Relaxed structures from a DFT study of Ta substituting for Si at the Σ11 (113)[1-10] symmetric tilt grain boundary in fluorite NiSi2

They can include metastable forms and reference structures, such as a clean host or a free molecule. Learned potentials proposed many of the starting structures, and made any amorphous part.

A periodic cell (32 Ni, 63 Si and 1 Ta atoms), relaxed in r2SCAN:
96
Lattice="10.7722 0 0 0 10.7722 0 0 0 10.7722" pbc="T T T"
Si 4.07 1.477 1.216
Si 3.946 9.334 1.226
Si 6.862 9.462 1.216
Si 1.322 1.368 1.326
Si 9.351 1.354 1.341
Si 1.337 4.049 1.345
Si 6.738 3.965 1.341
Si 9.413 4.027 1.343
Si 4.042 4.064 1.342
Si 1.332 6.721 1.345
Si 4.033 6.722 1.329
Si 6.751 6.707 1.326
Si 9.432 6.726 1.344
Si 1.333 9.424 1.329
Si 9.447 9.431 1.339
Ni 2.577 0.027 2.671
Ni 0.007 2.714 2.694
Ni 5.333 2.822 2.747
Ni 2.674 5.396 2.692
Ni 8.099 5.392 2.693
Ni 5.409 7.965 2.669
Ni 0.006 8.064 2.692
Ta 5.351 10.739 2.725
Ni 8.206 10.721 2.745
Si 1.334 1.364 4.048
Si 9.448 1.354 4.037
Si 6.859 1.477 4.009
Si 9.433 4.048 4.03
Si 1.334 4.054 4.041
Si 6.739 4.063 4.037
Si 1.332 6.721 4.042
Si 4.036 6.722 4.043
Si 6.749 6.721 4.044
Si 9.438 6.72 4.039
Si 1.333 9.426 4.042
Si 3.945 1.466 4.133
Si 4.009 4.073 4.069
Si 3.939 9.326 4.141
Si 6.85 9.335 4.135
Si 9.457 9.398 4.07
Ni 0.007 0.001 5.405
Ni 2.64 2.743 5.441
Ni 8.118 2.731 5.414
Ni 5.387 5.395 5.404
Ni 10.769 5.385 5.395
Ni 2.646 8.037 5.432
Ni 8.127 8.025 5.44
Ni 5.408 0.024 5.499
Si 9.433 1.35 6.742
Si 1.332 1.35 6.745
Si 4.034 1.365 6.745
Si 6.734 4.048 6.74
Si 4.039 4.055 6.746
Si 4.038 6.721 6.746
Si 6.734 6.72 6.747
Si 1.331 9.425 6.748
Si 4.036 9.425 6.746
Si 6.749 9.422 6.745
Si 9.438 9.427 6.746
Si 6.752 1.367 6.757
Si 9.435 4.05 6.752
Si 1.323 4.057 6.756
Si 1.327 6.716 6.751
Si 9.441 6.71 6.757
Ni 2.673 0.003 8.072
Ni 8.099 0.001 8.073
Ni 5.386 2.715 8.072
Ni 10.771 2.697 8.08
Ni 2.683 5.386 8.081
Ni 8.08 5.385 8.081
Ni 5.387 8.062 8.072
Ni 10.769 8.07 8.082
Si 1.337 1.352 9.419
Si 4.04 1.357 9.402
Si 9.412 1.352 9.437
Si 4.049 4.048 9.416
Si 6.735 4.027 9.439
Si 9.433 4.048 9.419
Si 1.326 4.051 9.416
Si 1.322 6.71 9.41
Si 4.038 6.721 9.412
Si 6.734 6.725 9.418
Si 9.433 6.714 9.417
Si 1.331 9.428 9.413
Si 4.008 9.398 9.394
Si 6.737 9.431 9.402
Si 9.432 9.437 9.418
Si 6.738 1.354 9.499
Ni 5.332 10.724 10.643
Ni 2.664 2.735 10.734
Ni 8.132 2.747 10.72
Ni 2.636 8.027 10.723
Ni 8.115 8.053 10.733
Ni 0.004 0.004 10.751
Ni 5.383 5.393 10.751
Ni 10.769 5.386 10.771

A periodic cell (32 Ni, 63 Si and 1 Ta atoms), relaxed in r2SCAN:
96
Lattice="10.7722 0 0 0 10.7722 0 0 0 10.7722" pbc="T T T"
Si 1.344 1.347 1.346
Si 4.029 1.347 1.345
Ta 6.73 1.345 1.345
Si 9.431 1.35 1.347
Si 6.73 4.046 1.347
Si 1.344 4.053 1.345
Si 4.011 4.066 1.35
Si 9.45 4.066 1.341
Si 1.344 6.732 1.345
Si 4.026 6.734 1.345
Si 6.73 6.731 1.345
Si 9.434 6.734 1.346
Si 1.344 9.416 1.345
Si 4.01 9.399 1.341
Si 6.73 9.421 1.346
Si 9.45 9.399 1.349
Ni 0.013 2.7 2.697
Ni 2.672 5.406 2.7
Ni 8.083 5.4 2.697
Ni 0.017 8.061 2.701
Ni 5.379 8.065 2.696
Ni 2.675 10.768 2.697
Ni 5.313 2.761 2.763
Ni 8.149 10.705 2.765
Si 1.344 1.349 4.05
Si 6.731 1.348 4.049
Si 1.343 4.045 4.043
Si 9.421 4.039 4.037
Si 1.345 6.734 4.044
Si 4.031 6.735 4.043
Si 6.731 6.734 4.05
Si 9.428 6.731 4.043
Si 1.346 9.421 4.044
Si 4.04 9.43 4.036
Si 4.009 1.349 4.067
Si 9.452 1.345 4.066
Si 4.006 4.07 4.068
Si 6.727 4.066 4.065
Si 6.732 9.399 4.065
Si 9.455 9.397 4.07
Ni 2.67 2.703 5.404
Ni 8.083 2.7 5.401
Ni 0.001 5.391 5.387
Ni 5.374 5.406 5.402
Ni 2.688 8.078 5.388
Ni 8.085 8.06 5.404
Ni 0.018 10.765 5.404
Ni 5.378 10.768 5.401
Si 1.344 1.346 6.732
Si 4.024 1.348 6.732
Si 6.73 1.347 6.731
Si 9.435 1.348 6.731
Si 1.344 4.048 6.731
Si 4.031 4.045 6.733
Si 9.429 4.046 6.73
Si 6.73 4.053 6.731
Si 1.344 6.733 6.732
Si 4.031 6.733 6.73
Si 6.73 6.731 6.731
Si 9.43 6.735 6.732
Si 1.345 9.421 6.732
Si 4.032 9.419 6.731
Si 6.73 9.415 6.731
Si 9.428 9.421 6.732
Ni 0.018 2.703 8.059
Ni 5.378 2.7 8.062
Ni 2.688 5.39 8.076
Ni 8.086 5.406 8.06
Ni 0 8.078 8.075
Ni 5.376 8.059 8.058
Ni 2.671 10.763 8.06
Ni 8.082 10.768 8.062
Si 1.344 1.349 9.412
Si 4.009 1.344 9.397
Si 6.73 1.348 9.414
Si 9.451 1.35 9.397
Si 1.346 4.045 9.42
Si 4.039 4.038 9.426
Si 6.733 4.067 9.397
Si 9.453 4.071 9.394
Si 1.344 6.734 9.418
Si 4.032 6.731 9.421
Si 6.73 6.734 9.414
Si 9.428 6.735 9.419
Si 1.342 9.42 9.421
Si 4.006 9.394 9.393
Si 6.727 9.398 9.397
Si 9.42 9.431 9.428
Ni 8.146 2.763 10.7
Ni 5.313 10.702 10.698
Ni 2.675 2.699 10.767
Ni 0.016 5.406 10.762
Ni 5.378 5.401 10.766
Ni 2.671 8.06 10.763
Ni 8.082 8.065 10.767
Ni 0.013 10.769 10.766

A periodic cell (42 Ni, 83 Si and 1 Ta atoms), relaxed in r2SCAN with the first 21 atoms held:
126
Lattice="5.7128 -6.3158 0 5.7128 6.3158 0 0 0 23.3645" pbc="T T T"
Si 3.197 -3.366 0
Si 7.006 -3.366 0
Si 5.135 -1.866 0
Si 8.944 -1.866 0
Ni 1.745 0.496 0
Ni 5.553 0.496 0
Ni 9.362 0.496 0
Si 5.102 2.95 0
Si 7.039 4.45 0
Si 3.672 -0.09 1.33
Si 7.48 -0.09 1.33
Si 11.289 -0.09 1.33
Ni 3.865 -2.356 1.942
Ni 7.674 -2.356 1.942
Ni 5.769 3.96 1.942
Ni 3.865 -2.356 21.422
Ni 7.674 -2.356 21.422
Ni 5.769 3.96 21.422
Si 3.672 -0.09 22.034
Si 7.48 -0.09 22.034
Si 11.289 -0.09 22.034
Si 1.859 1.622 2.091
Si 5.671 1.623 2.093
Si 9.483 1.623 2.092
Si 5.741 -2.881 3.065
Si 3.836 3.44 3.07
Si 7.646 3.437 3.068
Ni 5.692 -5.232 3.363
Ni 3.78 1.085 3.357
Ni 7.601 1.081 3.356
Si 3.804 -1.188 3.866
Si 7.618 -1.188 3.868
Si 5.711 5.127 3.867
Si 1.887 0.534 4.589
Si 5.698 0.536 4.568
Si 9.508 0.536 4.587
Ni 5.713 -1.719 5.146
Ni 1.906 -1.721 5.15
Ni 9.527 -1.715 5.16
Si 5.696 -4.029 5.37
Si 3.784 2.287 5.362
Si 7.608 2.285 5.361
Si 3.81 -2.292 6.343
Si 7.618 -2.297 6.335
Si 5.718 4.037 6.351
Ni 5.698 1.722 6.535
Ni 1.881 1.716 6.574
Ni 9.51 1.721 6.568
Si 1.9 -0.543 7.125
Si 5.705 -0.534 7.109
Si 9.522 -0.536 7.134
Si 3.804 1.177 7.802
Si 7.597 1.155 7.806
Si 5.695 -5.114 7.854
Ni 3.802 -1.091 8.342
Ni 7.61 -1.113 8.338
Ni 5.717 5.257 8.366
Si 5.663 2.88 8.633
Si 3.788 -3.458 8.674
Si 7.567 -3.435 8.666
Si 1.919 -1.726 9.567
Si 5.694 -1.569 9.569
Si 9.534 -1.631 9.6
Ni 3.72 2.345 9.71
Ni 7.532 2.291 9.722
Ni 5.701 -3.945 9.824
Si 0.163 0.084 10.39
Si 3.874 0.109 10.382
Si 7.742 0.076 10.37
Si 4.387 -4.476 11.684
Si 6.245 -2.654 11.683
Ni 2.052 -0.777 11.682
Ni 9.696 -0.496 11.685
Ni 5.811 -0.413 11.684
Ta 2.092 1.745 11.685
Si 6.181 1.901 11.686
Si 4.23 3.348 11.684
Si 8.189 3.253 11.683
Si 0.164 0.085 12.976
Si 3.872 0.108 12.987
Si 7.74 0.076 12.999
Ni 5.701 -3.946 13.542
Ni 7.532 2.29 13.645
Ni 3.719 2.344 13.658
Si 1.916 -1.727 13.797
Si 5.692 -1.572 13.797
Si 9.533 -1.634 13.768
Si 3.787 -3.459 14.692
Si 7.567 -3.435 14.701
Si 5.662 2.88 14.734
Ni 3.799 -1.094 15.022
Ni 7.607 -1.115 15.027
Ni 5.716 5.257 14.999
Si 5.695 -5.115 15.513
Si 3.804 1.173 15.564
Si 7.597 1.153 15.56
Si 1.899 -0.542 16.24
Si 9.52 -0.536 16.23
Si 5.704 -0.535 16.255
Ni 1.881 1.715 16.791
Ni 5.696 1.72 16.83
Ni 9.509 1.718 16.797
Si 3.809 -2.295 17.023
Si 7.617 -2.298 17.032
Si 5.719 4.035 17.015
Si 5.695 -4.029 17.996
Si 3.784 2.287 18.002
Si 7.606 2.285 18.004
Ni 1.907 -1.721 18.214
Ni 5.713 -1.719 18.218
Ni 9.528 -1.715 18.205
Si 1.888 0.532 18.777
Si 5.698 0.534 18.797
Si 9.509 0.536 18.779
Si 3.803 -1.188 19.497
Si 7.617 -1.187 19.495
Si 5.711 5.128 19.497
Ni 5.693 -5.231 20.003
Ni 3.78 1.085 20.008
Ni 7.601 1.082 20.009
Si 5.741 -2.881 20.299
Si 3.836 3.439 20.295
Si 7.645 3.436 20.296
Si 1.859 1.623 21.273
Si 5.67 1.624 21.27
Si 9.482 1.624 21.271

A periodic cell (42 Ni, 83 Si and 1 Ta atoms), relaxed in r2SCAN with the first 21 atoms held:
126
Lattice="5.7128 -6.3158 0 5.7128 6.3158 0 0 0 23.3645" pbc="T T T"
Si 3.197 -3.366 0
Si 7.006 -3.366 0
Si 5.135 -1.866 0
Si 8.944 -1.866 0
Ni 1.745 0.496 0
Ni 5.553 0.496 0
Ni 9.362 0.496 0
Si 5.102 2.95 0
Si 7.039 4.45 0
Si 3.672 -0.09 1.33
Si 7.48 -0.09 1.33
Si 11.289 -0.09 1.33
Ni 3.865 -2.356 1.942
Ni 7.674 -2.356 1.942
Ni 5.769 3.96 1.942
Ni 3.865 -2.356 21.422
Ni 7.674 -2.356 21.422
Ni 5.769 3.96 21.422
Si 3.672 -0.09 22.034
Si 7.48 -0.09 22.034
Si 11.289 -0.09 22.034
Si 1.878 1.625 2.088
Si 5.68 1.625 2.089
Si 9.496 1.625 2.092
Si 5.751 -2.873 3.067
Si 3.842 3.438 3.061
Si 7.652 3.443 3.059
Ni 7.608 1.086 3.346
Ni 5.72 -5.226 3.356
Ni 3.801 1.087 3.355
Si 3.834 -1.183 3.862
Si 7.636 -1.184 3.864
Si 5.732 5.137 3.858
Si 5.716 0.536 4.569
Si 9.528 0.535 4.558
Si 1.915 0.552 4.592
Ni 1.935 -1.702 5.136
Ni 9.546 -1.713 5.138
Ni 5.752 -1.713 5.152
Si 7.633 2.301 5.339
Si 5.752 -4.021 5.361
Si 3.822 2.292 5.357
Si 3.841 -2.269 6.322
Si 5.743 4.045 6.303
Si 7.662 -2.284 6.358
Ni 5.735 1.724 6.537
Ni 9.548 1.729 6.506
Ni 1.943 1.738 6.589
Si 1.941 -0.52 7.108
Si 5.768 -0.535 7.124
Si 9.555 -0.532 7.117
Si 5.728 -5.112 7.809
Si 7.666 1.142 7.751
Si 3.853 1.218 7.86
Ni 3.859 -1.047 8.333
Ni 5.736 5.25 8.309
Ni 7.691 -1.108 8.368
Si 3.821 -3.418 8.581
Si 5.708 2.926 8.575
Si 7.681 -3.441 8.723
Si 1.943 -1.623 9.526
Si 5.768 -1.634 9.58
Ni 7.591 2.341 9.61
Ni 5.66 -3.944 9.736
Si 9.629 -1.639 9.76
Ni 3.94 2.35 9.872
Si 5.791 -6.202 10.333
Si 7.736 0.124 10.348
Si 3.89 0.039 10.396
Si 5.876 1.722 11.087
Si 7.958 3.338 11.616
Si 4.262 -4.341 11.662
Si 6.316 -2.954 11.688
Ni 1.951 -0.543 11.65
Ni 5.833 -0.546 11.662
Ni 9.568 -0.293 11.697
Si 2.601 1.993 11.714
Ta 5.465 3.92 12.328
Si 5.805 -6.118 12.977
Si 3.865 0.072 13.005
Si 7.63 0.183 13.022
Ni 5.595 -3.926 13.626
Ni 3.724 2.32 13.655
Ni 7.537 2.443 13.677
Si 1.961 -1.567 13.795
Si 5.7 -1.604 13.775
Si 9.308 -1.606 13.765
Si 7.547 -3.438 14.738
Si 3.74 -3.411 14.765
Si 5.622 2.84 14.774
Ni 5.673 5.223 14.96
Ni 3.798 -1.066 15.061
Ni 7.546 -1.071 15.069
Si 5.649 -5.141 15.529
Si 7.57 1.197 15.548
Si 3.749 1.182 15.58
Si 1.848 -0.539 16.234
Si 9.494 -0.549 16.221
Si 5.674 -0.528 16.286
Ni 1.829 1.707 16.82
Ni 5.667 1.724 16.832
Ni 9.472 1.703 16.826
Si 3.787 -2.296 17.044
Si 7.574 -2.296 17.047
Si 5.684 4.044 17.008
Si 5.659 -4.031 18.019
Si 3.749 2.284 18.004
Si 7.574 2.288 18.015
Ni 1.877 -1.713 18.209
Ni 5.683 -1.722 18.241
Ni 9.499 -1.72 18.206
Si 1.864 0.534 18.797
Si 5.681 0.532 18.802
Si 9.486 0.528 18.795
Si 3.778 -1.184 19.503
Si 7.598 -1.188 19.501
Si 5.686 5.128 19.498
Ni 5.673 -5.235 20.02
Ni 3.77 1.089 20.008
Ni 7.58 1.084 20.018
Si 5.735 -2.885 20.31
Si 3.832 3.44 20.297
Si 7.638 3.438 20.297
Si 1.85 1.623 21.274
Si 5.657 1.623 21.276
Si 9.468 1.625 21.275

A periodic cell (42 Ni, 83 Si and 1 Ta atoms), relaxed in r2SCAN with the first 21 atoms held:
126
Lattice="5.7128 -6.3158 0 5.7128 6.3158 0 0 0 23.3645" pbc="T T T"
Si 3.197 -3.366 0
Si 7.006 -3.366 0
Si 5.135 -1.866 0
Si 8.944 -1.866 0
Ni 1.745 0.496 0
Ni 5.553 0.496 0
Ni 9.362 0.496 0
Si 5.102 2.95 0
Si 7.039 4.45 0
Si 3.672 -0.09 1.33
Si 7.48 -0.09 1.33
Si 11.289 -0.09 1.33
Ni 3.865 -2.356 1.942
Ni 7.674 -2.356 1.942
Ni 5.769 3.96 1.942
Ni 3.865 -2.356 21.422
Ni 7.674 -2.356 21.422
Ni 5.769 3.96 21.422
Si 3.672 -0.09 22.034
Si 7.48 -0.09 22.034
Si 11.289 -0.09 22.034
Si 1.862 1.626 2.092
Si 5.669 1.625 2.087
Si 9.479 1.627 2.092
Si 5.741 -2.888 3.053
Si 3.836 3.435 3.053
Si 7.646 3.439 3.063
Ni 5.689 -5.232 3.347
Ni 3.785 1.086 3.351
Ni 7.592 1.091 3.354
Si 7.611 -1.18 3.849
Si 3.798 -1.186 3.857
Si 5.708 5.133 3.862
Si 1.883 0.537 4.57
Si 5.695 0.526 4.557
Si 9.507 0.54 4.569
Ni 1.905 -1.709 5.139
Ni 5.709 -1.727 5.111
Ni 9.514 -1.714 5.122
Si 3.782 2.292 5.348
Si 5.694 -4.034 5.36
Si 7.603 2.299 5.358
Si 3.815 -2.29 6.318
Si 7.609 -2.284 6.287
Si 5.704 4.027 6.313
Ni 1.878 1.712 6.543
Ni 5.689 1.71 6.527
Ni 9.514 1.724 6.538
Si 1.879 -0.545 7.13
Si 5.706 -0.541 7.072
Si 9.527 -0.527 7.103
Si 3.785 1.166 7.788
Si 7.615 1.191 7.795
Si 5.681 -5.161 7.881
Ni 3.842 -1.089 8.307
Ni 7.593 -1.07 8.28
Ni 5.686 5.183 8.288
Si 3.8 -3.434 8.634
Si 7.588 -3.4 8.556
Si 5.631 2.819 8.585
Si 1.956 -1.564 9.533
Si 9.422 -1.511 9.547
Si 5.747 -1.567 9.603
Ni 3.699 2.31 9.732
Ni 7.569 2.397 9.659
Ni 5.72 -3.879 9.758
Si 7.625 0.184 10.345
Si 3.897 0.031 10.372
Si 1.801 1.422 10.802
Ta 5.649 4.009 10.938
Si 4.345 -4.506 11.536
Si 6.383 -2.81 11.701
Ni 2.055 -0.68 11.722
Ni 9.442 -0.5 11.715
Ni 5.776 -0.436 11.716
Si 8.077 3.213 11.735
Si 3.111 3.327 11.734
Si 5.749 1.805 12.28
Si 0.06 -0.009 12.816
Si 3.822 0.109 13.019
Si 7.657 0.15 13.04
Ni 5.65 -3.958 13.54
Ni 3.863 2.379 13.653
Si 1.927 -1.65 13.836
Si 5.696 -1.608 13.78
Si 9.542 -1.594 13.802
Ni 7.54 2.337 13.751
Si 7.589 -3.451 14.691
Si 3.805 -3.434 14.743
Si 5.687 2.948 14.811
Ni 7.597 -1.107 15.048
Ni 5.724 5.291 15.034
Ni 3.834 -1.072 15.067
Si 5.703 -5.096 15.512
Si 7.609 1.149 15.622
Si 3.806 1.191 15.572
Si 1.909 -0.516 16.257
Si 5.718 -0.522 16.281
Si 9.52 -0.525 16.251
Ni 1.891 1.732 16.813
Ni 9.518 1.726 16.839
Ni 5.697 1.743 16.853
Si 3.819 -2.284 17.049
Si 7.619 -2.29 17.041
Si 5.718 4.068 17.053
Si 5.707 -4.021 18.007
Si 3.785 2.302 18.018
Si 7.612 2.3 18.027
Ni 1.912 -1.705 18.228
Ni 5.72 -1.712 18.241
Ni 9.524 -1.702 18.227
Si 1.891 0.544 18.787
Si 5.698 0.539 18.809
Si 9.512 0.543 18.805
Si 3.808 -1.179 19.506
Si 7.619 -1.18 19.506
Si 5.712 5.139 19.508
Ni 5.699 -5.225 20.016
Ni 3.783 1.09 20.017
Ni 7.598 1.089 20.023
Si 5.744 -2.877 20.308
Si 3.836 3.443 20.305
Si 7.647 3.443 20.305
Si 1.863 1.627 21.279
Si 5.67 1.627 21.276
Si 9.484 1.628 21.276

A periodic cell (42 Ni and 84 Si atoms), relaxed in r2SCAN with the first 21 atoms held:
126
Lattice="5.7128 -6.3158 0 5.7128 6.3158 0 0 0 23.3645" pbc="T T T"
Si 3.197 -3.366 0
Si 7.006 -3.366 0
Si 5.135 -1.866 0
Si 8.944 -1.866 0
Ni 1.745 0.496 0
Ni 5.553 0.496 0
Ni 9.362 0.496 0
Si 5.102 2.95 0
Si 7.039 4.45 0
Si 3.672 -0.09 1.33
Si 7.48 -0.09 1.33
Si 11.289 -0.09 1.33
Ni 3.865 -2.356 1.942
Ni 7.674 -2.356 1.942
Ni 5.769 3.96 1.942
Ni 3.865 -2.356 21.422
Ni 7.674 -2.356 21.422
Ni 5.769 3.96 21.422
Si 3.672 -0.09 22.034
Si 7.48 -0.09 22.034
Si 11.289 -0.09 22.034
Si 1.866 1.622 2.09
Si 5.675 1.621 2.091
Si 9.489 1.622 2.094
Si 5.743 -2.9 3.055
Si 3.839 3.43 3.063
Si 7.646 3.433 3.072
Ni 5.703 -5.248 3.35
Ni 3.788 1.074 3.347
Ni 7.607 1.079 3.354
Si 3.807 -1.198 3.871
Si 7.63 -1.193 3.862
Si 5.722 5.114 3.874
Si 1.896 0.515 4.574
Si 5.703 0.511 4.554
Si 9.522 0.519 4.57
Ni 5.727 -1.748 5.12
Ni 1.916 -1.731 5.174
Ni 9.538 -1.732 5.157
Si 3.793 2.266 5.35
Si 5.717 -4.057 5.361
Si 7.628 2.271 5.364
Si 3.838 -2.318 6.332
Si 7.626 -2.314 6.298
Si 5.722 4.012 6.355
Ni 5.701 1.691 6.515
Ni 9.549 1.686 6.545
Ni 1.893 1.672 6.558
Si 5.737 -0.557 7.08
Si 1.893 -0.577 7.173
Si 9.568 -0.561 7.152
Si 3.819 1.145 7.792
Si 7.631 1.145 7.764
Si 5.707 -5.201 7.916
Ni 3.876 -1.1 8.322
Ni 7.626 -1.102 8.297
Ni 5.715 5.128 8.428
Si 3.846 -3.472 8.627
Si 7.61 -3.44 8.554
Si 5.67 2.798 8.593
Si 2.035 -1.697 9.553
Si 9.419 -1.655 9.612
Si 5.775 -1.543 9.632
Ni 7.593 2.327 9.636
Ni 5.753 -3.874 9.767
Ni 3.755 2.294 9.756
Si 3.885 0.028 10.382
Si 7.672 0.158 10.363
Si 1.827 1.45 10.821
Si 5.725 4.828 10.976
Si 5.801 2.217 11.196
Si 4.401 -4.479 11.561
Si 6.393 -2.781 11.712
Ni 2.029 -0.661 11.693
Ni 9.501 -0.494 11.727
Ni 5.769 -0.277 11.683
Si 8.149 3.193 11.687
Si 3.083 3.36 11.741
Si 5.784 -6.179 12.949
Si 3.829 0.159 13.029
Si 7.641 0.178 13.036
Ni 5.644 -3.881 13.57
Ni 3.813 2.422 13.661
Ni 7.493 2.389 13.681
Si 1.924 -1.63 13.809
Si 9.509 -1.577 13.805
Si 5.696 -1.508 13.754
Si 3.752 -3.41 14.726
Si 7.579 -3.411 14.72
Si 5.658 2.974 14.784
Ni 5.711 5.329 15.017
Ni 3.808 -1.067 15.06
Ni 7.593 -1.078 15.059
Si 5.678 -5.056 15.525
Si 3.792 1.211 15.551
Si 7.57 1.196 15.563
Si 9.505 -0.499 16.246
Si 1.895 -0.5 16.25
Si 5.699 -0.509 16.271
Ni 1.876 1.746 16.817
Ni 9.48 1.75 16.82
Ni 5.678 1.753 16.849
Si 3.802 -2.264 17.04
Si 7.605 -2.269 17.043
Si 5.702 4.079 17.029
Si 5.681 -4.006 18
Si 3.772 2.312 18.016
Si 7.587 2.309 18.021
Ni 1.894 -1.696 18.222
Ni 5.704 -1.699 18.239
Ni 9.515 -1.69 18.221
Si 1.88 0.553 18.787
Si 5.686 0.554 18.804
Si 9.493 0.558 18.79
Si 3.794 -1.172 19.503
Si 7.608 -1.173 19.504
Si 5.701 5.146 19.505
Ni 5.681 -5.218 20.008
Ni 3.772 1.096 20.021
Ni 7.588 1.094 20.024
Si 5.74 -2.871 20.304
Si 3.835 3.449 20.297
Si 7.644 3.448 20.298
Si 1.851 1.626 21.275
Si 5.663 1.627 21.276
Si 9.475 1.628 21.274

A periodic cell (42 Ni, 83 Si and 1 Ta atoms), relaxed in r2SCAN with the first 21 atoms held:
126
Lattice="5.7128 -6.3158 0 5.7128 6.3158 0 0 0 23.3645" pbc="T T T"
Si 3.197 -3.366 0
Si 7.006 -3.366 0
Si 5.135 -1.866 0
Si 8.944 -1.866 0
Ni 1.745 0.496 0
Ni 5.553 0.496 0
Ni 9.362 0.496 0
Si 5.102 2.95 0
Si 7.039 4.45 0
Si 3.672 -0.09 1.33
Si 7.48 -0.09 1.33
Si 11.289 -0.09 1.33
Ni 3.865 -2.356 1.942
Ni 7.674 -2.356 1.942
Ni 5.769 3.96 1.942
Ni 3.865 -2.356 21.422
Ni 7.674 -2.356 21.422
Ni 5.769 3.96 21.422
Si 3.672 -0.09 22.034
Si 7.48 -0.09 22.034
Si 11.289 -0.09 22.034
Si 1.857 1.624 2.089
Si 5.684 1.626 2.091
Si 9.482 1.625 2.091
Si 3.841 3.445 3.049
Si 5.74 -2.884 3.057
Si 7.65 3.434 3.057
Ni 3.79 1.089 3.332
Ni 5.684 -5.233 3.353
Ni 7.612 1.083 3.358
Si 3.812 -1.177 3.847
Si 7.625 -1.186 3.863
Si 5.722 5.129 3.862
Si 5.701 0.53 4.549
Si 1.895 0.533 4.551
Si 9.517 0.542 4.614
Ni 1.926 -1.722 5.125
Ni 5.711 -1.722 5.121
Ni 9.542 -1.711 5.127
Si 3.806 2.308 5.318
Si 5.689 -4.033 5.363
Si 7.629 2.284 5.363
Si 3.821 -2.291 6.309
Si 7.626 -2.246 6.329
Si 5.738 4.035 6.348
Ni 5.687 1.731 6.484
Ni 1.923 1.75 6.479
Ni 9.518 1.709 6.606
Si 9.553 -0.663 7.123
Si 1.931 -0.521 7.088
Si 5.713 -0.514 7.082
Si 5.899 -5.078 7.825
Si 3.799 1.187 7.751
Si 7.501 1.259 7.792
Ni 3.826 -1.063 8.314
Ni 7.572 -0.995 8.295
Ni 5.83 5.202 8.331
Si 3.705 -3.289 8.607
Si 7.642 -3.325 8.616
Si 5.604 2.882 8.665
Ta 9.667 0.607 9.327
Si 1.962 -1.653 9.616
Si 5.736 -1.524 9.597
Ni 5.667 -3.758 9.688
Ni 3.689 2.181 9.709
Ni 7.526 2.34 9.769
Si 3.835 0.022 10.399
Si 7.555 -0.009 10.482
Si 5.557 5.371 10.685
Si 4.486 3.329 11.48
Si 4.355 -4.335 11.604
Si 2.438 1.886 11.614
Si 6.282 -2.911 11.7
Si 6.266 1.812 11.739
Si 8.182 3.387 11.725
Ni 1.959 -0.573 11.754
Ni 5.758 -0.527 11.775
Ni 9.461 -0.279 11.908
Si 5.784 -6.191 13.034
Si 3.844 0.101 13.029
Si 7.607 0.103 13.145
Ni 5.611 -3.958 13.636
Ni 3.752 2.41 13.552
Ni 7.53 2.36 13.672
Si 1.904 -1.627 13.832
Si 5.699 -1.64 13.827
Si 9.516 -1.603 13.785
Si 7.572 -3.424 14.714
Si 5.643 2.917 14.748
Si 3.748 -3.405 14.77
Ni 3.798 -1.052 15.067
Ni 7.586 -1.105 15.101
Ni 5.709 5.241 15.064
Si 3.787 1.226 15.504
Si 5.685 -5.124 15.552
Si 7.592 1.18 15.582
Si 1.89 -0.519 16.273
Si 5.685 -0.524 16.29
Si 9.507 -0.531 16.259
Ni 1.883 1.733 16.808
Ni 5.678 1.734 16.823
Ni 9.494 1.729 16.839
Si 3.799 -2.276 17.057
Si 7.603 -2.292 17.068
Si 5.704 4.039 17.055
Si 5.691 -4.019 18.012
Si 3.778 2.301 18.01
Si 7.586 2.299 18.02
Ni 1.897 -1.711 18.238
Ni 5.699 -1.716 18.25
Ni 9.514 -1.707 18.236
Si 1.883 0.544 18.786
Si 5.684 0.541 18.793
Si 9.497 0.541 18.802
Si 3.794 -1.178 19.512
Si 7.607 -1.18 19.507
Si 5.702 5.137 19.507
Ni 5.688 -5.227 20.013
Ni 3.777 1.092 20.014
Ni 7.582 1.088 20.016
Si 5.74 -2.882 20.312
Si 3.835 3.438 20.307
Si 7.644 3.437 20.309
Si 1.858 1.627 21.275
Si 5.663 1.627 21.276
Si 9.475 1.626 21.272
